First-principles data

At the PET-OMat-S (machine-learned potential) level, Ru$_2$CoPt$_4$Al (No. 123) (remark: not the ground state) shows a bulk modulus of 221 GPa.
According to SevenNet-l3i5 (machine-learned potential), Li2RbAsCl6 (No. 148) has a bulk modulus of 14 GPa.